First-principles data

tetragonal ThZnSnO [P4/nmm] was studied in DFT (r2SCAN), where its bulk modulus B0 equals 98 GPa.
ZrAg2Zn [Fm-3m] was studied in DFT (PBE), where its bulk modulus B0 equals 108 GPa.
W2Co3Ni3 [P63/mmc] was studied in DFT (r2SCAN), where its bulk modulus B0 equals 283 GPa.
rhombohedral Rb2Zr(BO3)2 [R-3m] was studied in DFT (r2SCAN), where its bulk modulus B0 equals 71 GPa.
TaNbCN [R3m] was studied in DFT (r2SCAN), where its bulk modulus B0 equals 315 GPa.
Within DFT (r2SCAN), LaRuP [P4/nmm] is found to have a bulk modulus B0 of 50 GPa.
trigonal Li10Ca2O7 [P-3m1] was studied in DFT (r2SCAN), where its bulk modulus B0 equals 93 GPa.
Within DFT (r2SCAN), hexagonal Na2Li3AuSb2 [P6_3/mmc] (NM calculation) is found to have a bulk modulus B0 of 29 GPa.
trigonal LaAlTeO6 [P-31c] was studied in r²SCAN+rVV10, where its bulk modulus B0 equals 154 GPa.
rhombohedral Cs2InIO6 [R-3m] was studied in r²SCAN+rVV10, where its bulk modulus B0 equals 90 GPa.
Within DFT (r2SCAN), orthorhombic YAsTe [Pnma] is found to have a bulk modulus B0 of 68 GPa.
CaPtAl2 [Cmcm] was studied in DFT (r2SCAN), where its bulk modulus B0 equals 68 GPa.